F on O's site in amorphous In-Ga-Zn oxide (In:Ga:Zn = 1:1:4), at an O site originally bonded to Ga at 1.82 Å, Zn at 1.90 Å, Zn at 1.94 Å, Fermi level at the conduction band minimum, against ½F2 and ½O2 / HSE06 (relaxed in HSE06) (remark: a learned potential made the glass; not checked against measurements; one site in one model) / defect formation energy E^f[X^q] for q = +1: -0.38 eV / defect formation energy E^f[X^q] for q = -1: 0.32 eV
reaction Ru(CO)5(g) + 6 Al(CH3)3(g) → RuAl6(s) + 5 CO(g) + 18 CH3(g), per Ru(CO)5 consumed / r2SCAN+rVV10//rev-vdW-DF2 (remark: this method missed its lab check, putting depositions too far uphill) / ΔE_elec of reaction: 30.40 eV / free energy of reaction, ΔGr, at 200 °C and a partial pressure of 1 bar for each gas: 18.56 eV / free energy of reaction, ΔGr, at 300 °C and a partial pressure of 1 bar for each gas: 16.46 eV / free energy of reaction, ΔGr, at 400 °C and a partial pressure of 1 bar for each gas: 14.39 eV
nitrogen substituting for oxygen in amorphous indium gallium oxide with In:Ga = 1:2, at an O site originally bonded to Ga at 1.86 Å, Ga at 1.87 Å, Ga at 2.06 Å, Fermi level at the conduction band minimum, against ½N2 and ½O2 / HISS (remark: a learned potential made the glass; not checked against measurements, and a related check on crystals missed; one site in one model) / defect formation energy E^f[X^q] for q = +1: 6.53 eV / defect formation energy E^f[X^q] for q = -1: 3.56 eV
surface-hydroxylated m-HfO2(-111) (2.3 OH_t and 2.3 OH_br per nm²), O atom (in C3H9HfO3; bonded to C and Hf, and to Hf of the surface; one of 2 alike) of the adsorbed product of the step O-H* + Hf(OMe)4 → O-Hf(OMe)3* + MeOH, coverage 0.76 per nm² / r2SCAN+rVV10 (remark: the product may have lower forms) / r(O-C): 1.43 Å / r(O-Hf): 2.05 Å / distance from adsorbate O to the bonded surface Hf atom: 2.24 Å / z coordinate relative to the highest non-hydrogen atom of the slab without adsorbate: 0.4 Å
amorphous Ga-Zn oxide (Ga:Zn = 1:1), Zn atom (bonded to 4 O; 3.05 Å from the defect) at interstitial H (charge -1; as H on metal; nearest metals Zn at 1.7 Å, Zn at 1.9 Å, Zn at 2.3 Å, Zn at 2.8 Å and Zn at 3.0 Å) / r2SCAN (remark: such values missed their lab check; a learned potential made the glass; usually not the lowest form at this charge; includes a lasting rearrangement of the glass) / ⁶⁷Zn quadrupolar coupling constant C_Q: -32.0 MHz / quadrupolar asymmetry parameter ηQ: 0.81
alpha-BeO, Si_Be, charge +2, no free-carrier scattering, 1e20 defects/cm³, averaged over directions / HSE06 (partly with r2SCAN force constants) + T-matrix and Boltzmann transport (remark: the same calculation in r2SCAN missed its lab check on dopants that give free carriers; the defect's scattering is probably a little low) / relative decrease in lattice thermal conductivity κL at 300 K: 47 % / additional thermal resistivity at 300 K: 2.3 m K/kW
the gas-phase dissociative electron attachment e⁻ + HfCp(NMe2)3 → Hf(NMe2)3⁻ + Cp / B2GP-PLYP-D3(BJ)//ωB97X-D3(BJ) (remark: not checked against measurements) / thermochemical onset at 0 K: 4.31 eV
otherwise H-covered 4H-SiC(0001) with bilayer steps, reaction CH3* + H* → CH2* + H2(g) (elimination from an adsorbed fragment; the group's H leaves with the other site's H, and its C atom bonds to that site) at an atom of a step's edge and a top atom bonded to it (C-CH3 and Si-H), 2.62 nm² cell / r2SCAN+rVV10 / zero-point energy correction to the activation energy: -0.17 eV / change in the reaction energy on including ZPE, with the products fully separated: -0.27 eV
a-InGaZnO4 cooled at a rate of 270 × 10¹² K/s, Ga atom (bonded to 4 O at 1.83 to 1.88 Å), defect-free, quenched sample 2 / HSE06 on r2SCAN geometries (remark: such values missed their lab check; a learned potential made the glass) / C_Q(⁷¹Ga): -9.6 MHz
interstitial H in amorphous Ga-Zn oxide (Ga:Zn = 2:1), charge +1, as a hydroxyl whose O is bonded to Ga at 1.90 Å, Zn at 2.11 Å, Zn at 2.14 Å, with the next O 1.6 Å from H / r2SCAN (remark: a learned potential made the glass; this method's wavenumbers just missed their lab check) / O-H stretching frequency in the harmonic approximation: 2986 cm^-1 / bond length d(O-H): 1.001 Å / q_Bader(H): 0.61 e
amorphous mixed oxide of indium, gallium and zinc in the atomic proportions 1:3:2, Ga atom (with a share of the trapped electrons; neighbours O at 1.85, 1.89 and 1.92 Å; nearest metal Ga at 2.51 Å; 1.54 Å from the defect) at an O vacancy (charge 0; the missing O was bonded to 1 In and 2 Ga; nearest metals Ga at 1.5 Å, Ga at 1.6 Å, In at 2.7 Å, Zn at 3.3 Å and In at 3.5 Å) / HSE06 on r2SCAN geometries (remark: such values missed their lab check; a learned potential made the glass) / C_Q(⁷¹Ga): 23.9 MHz / quadrupolar asymmetry parameter ηQ: 0.78
the intermediate in the aqueous cleavage of the Si-C bond of Si(CH3)3-CH3 (a cluster model of a low-k organosilicate) by acid hydrolysis with H3O⁺, 3 further explicit waters, etchant at 1 mol/L, dissociative path; at this point: with the bond broken and nothing in its place / ωB97M-V/SMD//B3LYP-D4 / Si-C WBO (bond to leaving group): 0.15 / intrinsic atomic orbital (IAO) charge on the Si center: 1.57 e / IAO atomic charge on the departing C atom: -0.64 e
a Si dangling bond (backed by two Si and one O) near the interface of Al2O3 on Si(001), 0.6 Å into the Si from interface 2, the lower (001) face of Si against Al2O3, total charge 0, reaction: Si• + H2 → Si-H + H / HSE06 (remark: one path at one site in one model; the released atom ends up bonded, not free; this method missed its lab check) / energy of the initial state with respect to the neutral dangling bond plus free H2: 0.13 eV / ETS relative to neutral DB + H2(g): 1.06 eV / asymptotic reaction energy (separated reactants to separated products): 1.04 eV
bare Ru(0001), reaction SiMe2(nOct)(NMe2) → SiMe2(nOct)* + NMe2* (SiMe2(nOct)(NMe2) = (dimethylamino)dimethyl(octyl)silane), 1.57 nm² cell / r2SCAN+rVV10 (remark: not checked against measurements) / ΔE_rxn (separated reactants → adsorbed products, surface annealed): -2.94 eV
the reaction Ta((CH3)3CN)(N(CH3)2)2* → Ta(N(CH3)2)2* + (CH3)3CN* on Si-terminated TaSi2(10-12) / harmonic transition-state theory on optB88-vdW//rev-vdW-DF2 (remark: the same calculation in rev-vdW-DF2 missed its lab check on barriers) / log10 of the rate constant of the forward reaction in s⁻¹ at 200 °C: -1.5 / log10 of the rate constant of the forward reaction in s⁻¹ at 300 °C: 1.0 / log10 of the rate constant of the forward reaction in s⁻¹ at 400 °C: 2.8 / common logarithm of the rate constant of the back reaction in s⁻¹ per site, at 300 °C and unit coverages: -1.6
(2×1) reconstruction of clean Si(001), band of the Si-Si stretch of SiH3 bonded to Si (one mode per cell) at the reacting site after the step Si2H6(g) → Si2H5* + H* (at the two atoms of one dimer (bare Si and bare C)), 2.4 nm² cell / r2SCAN+rVV10 (remark: the product may have lower forms) / harmonic vibrational frequency: 423 cm^-1
titanium-doped Hf0.5Zr0.5O2, antipolar orthorhombic phase (Pbca), dopant concentration 6.25% of cation sites, clamped to the polar phase's (001) plane at +3% biaxial strain, in its own lowest orientation, one quasi-random Hf15Zr15Ti2O64 cell / PBEsol (remark: not checked against measurements) / energy relative to the polar orthorhombic Pca2_1 film: -10.1 meV per formula unit
decomposition of adsorbed CHCCH to adsorbed CHC and adsorbed CH on the Rh(211) surface / rev-vdW-DF2 (remark: this method missed its lab check; DFT didn't follow the whole path) / forward activation barrier from the adsorbed reactant: 0.64 eV
amorphous GaZnO_x (Ga/Zn = 1/5), Zn atom (bonded to 4 O; 3.93 Å from the defect) at an O vacancy holding one H (charge -1; as H on metal; the missing O was bonded to 2 Ga and 1 Zn; nearest metals Ga at 1.7 Å, Zn at 1.8 Å, Ga at 2.5 Å, Zn at 3.1 Å and Zn at 3.3 Å) / HSE06 on r2SCAN geometries (remark: such values missed their lab check; a learned potential made the glass; metals trap two of the electrons, and in HSE06 such forms are almost never as stable as charge +1) / ⁶⁷Zn quadrupolar coupling constant C_Q: 27.1 MHz
layered hexagonal phase of GaN with a scandium cation fraction of 25%, constrained to stay flat, clamped to the wurtzite phase's (0001) plane at +1% biaxial strain, one quasi-random Ga36Sc12N48 cell / PBEsol (remark: not checked against measurements) / a-axis lattice parameter: 3.301 Å / c-axis length: 4.800 Å
N-(trimethylsilyl)dimethylamine on clean Pd(111), coverage 0.95 per nm², intact / r2SCAN+rVV10 / adsorbate charge state from Bader charge analysis (net charge, electron gain negative): 0.15 e / adsorption-induced work function change: -1.37 eV
gaseous Zr(SH), name: (sulfanyl)zirconium / PBE0-D3(BJ)//ωB97X-D3(BJ) (remark: not checked against measurements; a ground state's spin is unsure; the neutral has a lower form) / vertical ionization energy: 6.55 eV / adiabatic ionization potential: 6.44 eV / EA_v: 0.87 eV / AEA (anion rearranges): 2.51 eV
the gas-phase reaction InPh3 → InPh2 + Ph / a collision-limit estimate on PBE0-D3(BJ) (remark: not checked against measurements) / log10 k∞ (s⁻¹), upper bound, 200 °C: -12.9 / log10 k∞ (s⁻¹), upper bound, 300 °C: -7.0 / log10 k∞ (s⁻¹), upper bound, 400 °C: -2.9
pair of neutral Mn and Ga atoms in vacuum, lowest electronic state found, spin-unrestricted / scalar-relativistic MP2 (remark: less sure, as one determinant describes the pair poorly; unlike r2SCAN's) / Nα − Nβ at R = 1.2 Å: 0.00
reaction ScCp2Cl(g) + 12 Al(CH3)2Cl(g) → Al3Sc(s) + 2 AlCp(g) + 6 Al(CH3)Cl2(g) + AlCl(g) + 18 CH3(g) / ωB97M-V with measured sublimation enthalpies and rev-vdW-DF2's formation energy of the solid (remark: this method missed its lab check) / heat of reaction at 298 K (ΔH): 36.83 eV
SiN(CH3)2* → N(CH3)2* + Si* on Mo(321) / r2SCAN+rVV10//rev-vdW-DF2 (remark: the same calculation in rev-vdW-DF2 missed its lab check) / forward activation barrier from the adsorbed reactant: 0.58 eV
gas-phase dissociative ionization e⁻ + α-terpinene → C9H13 (SMILES C[CH]C1=CC=C(C)CC1) + CH3⁺ + 2 e⁻, parent molecule: 1-isopropyl-4-methyl-1,3-cyclohexadiene / CCSD(T)//ωB97X-D3(BJ) / thermochemical onset at 0 K: 12.70 eV
Mo3Al (space group Pm-3n), substitutional O (O_Al) in the off-centre configuration / r2SCAN (remark: not checked against measurements) / E_f − E_f,min for O sites, Mo-rich limit bounded by zero native defect formation energy: 0.36 eV / E_f − E_f,min for O sites, Al-rich limit bounded by zero native defect formation energy: 2.43 eV / formation energy above that of the most favorable O site, for chemical potentials at the middle of their allowed range: 1.40 eV
lithium interstitial in hydrogenated SiCN glass, 39 at.% hydrogen, charge 0, mean over cells' lowest sites / DD-PBE0 on r2SCAN geometries (remark: not checked against measurements; the glass is a bond-switching model; charge or spin leaves the guest in some cells; the glass settled further in some cells) / incorporation energy relative to an isolated Li atom: -1.18 eV
the aqueous cleavage of the Si-O bond of SiF3-OSO2OH (a cluster model of SiO2 in sulfuric acid) by HF with H3O⁺, 3 further explicit waters, etchant at 1 mol/L, its parts already together, associative path / ωB97M-V/SMD//B3LYP-D4 (remark: this method missed its lab check) / gas-phase electronic contribution to ΔG‡ at 25 °C: 86.0 kJ/mol / continuum solvation contribution to ΔG‡ at 25 °C: -68.8 kJ/mol / zero-point energy contribution to the Gibbs free energy of activation at 25 °C: -4.9 kJ/mol / thermal enthalpy term in the activation free energy at 25 °C: -3.0 kJ/mol / entropic component of the activation free energy (−TΔS, 25 °C): 7.1 kJ/mol
the gas-phase oxidative addition Ru(C2H5)Cp(CO) + H2 → RuH2(C2H5)Cp(CO) / PW6B95-D3(BJ) on a saddle from the learned potential OrbMol-v2 (remark: not checked against measurements; DFT didn't confirm this saddle) / saddle-point electronic energy relative to the reactant asymptote on the singlet PES (step 2 of 2): -43.0 kJ/mol
a shorted capacitor of polar (Pca21) HfO2 (001) between N-ended TaN(111) electrodes, 8 cation planes thick, rock-salt TaN strained to fit the film, abrupt single-domain model, polarization counted from cubic fluorite / PBEsol with a finer k-mesh on r2SCAN+rVV10 geometries (remark: the same calculation in HSE06 missed its lab check; an electrode reconstructed) / electron barrier Φe at the interface with negative bound polarization charge: 1.48 eV / conduction-band offset from the electrode Fermi level (P toward the interface): 2.89 eV / p-type SBH (polarization away from the interface): 3.01 eV / p-type SBH (polarization into the interface): 1.60 eV